DFT results

Q: What does r²SCAN give for Bi2AuZr6 (P-62m) (remark: without LO-TO splitting)?
A: The top zone-centre optical mode is 203 cm-1.